crystal; symmetry; method; remark; energy of mixing ΔE_mix (reference states: NbMo₂Ir and NbMo₂Rh, both in space group Ama2) [meV per atom]
Nb4Mo8IrRh3; Cm; hybrid DFT (HSE06); doubtful: it includes the strain energy of another functional's geometry; -0.837